We ran DFT (r2SCAN) on Mg at the Σ3 (112)[1-10] symmetric tilt grain boundary in fcc Cu (substituting on the most compressed Cu site, one solute atom per 0.63 nm²) (remark: this method missed its lab check) and found that its segregation energy ΔE$_{seg}$ from a bulk Cu substitutional site (negative if bound) is 0.24 eV.

When Ni at the coincidence interface of Cu(111) with Ta-terminated WC-type TaN(0001) (substituting for Cu 1.1 Å from the interface plane, one solute atom per 0.66 nm², matched at 4:3 surface cells, rotated by 30°, TaN strained by -0.6% and -0.6%) is calculated with DFT (r2SCAN) (remark: not checked against measurements; an idealized interface, with no sites tried inside the TaN), the segregation energy ΔE$_{seg}$ from a bulk Cu substitutional site (negative if bound) is -0.08 eV.

When Pd at the coincidence interface of Cu(111) with N-terminated TiN(111) (one solute atom per 0.66 nm², matched at 4:3 surface cells, rotated by 30°, TiN strained by -2.4% and -2.4%) is calculated with RPBE (remark: not checked against measurements; an idealized interface, with no sites tried inside the TiN), the solute segregation energy to the lowest-energy site from a substitutional site in bulk Cu (negative if bound) is -0.03 eV.

When interfacial Si at coincident Cu(111)/3C-SiC(-1-1-1) (C-terminated) (one solute atom per 0.72 nm², with SiC strained -1.4% and -1.4% to fit a 13:9 surface-cell match at 13.9° rotation) is calculated with DFT (PBEsol) (remark: not checked against measurements; an idealized interface, with no sites tried inside the SiC), the solute segregation energy to the lowest-energy site from a substitutional site in bulk Cu (negative if bound) is -0.55 eV.